First-principles data

| Compound | Space group | Case | Functional | Electron affinity [eV] |
|---|---|---|---|---|
| tetragonal GaAl$_4$As$_5$ | I$\bar{4}$m2, tetragonal | (100) face, 8.0 Å film | vdW-DF3-opt2 | 4.32 |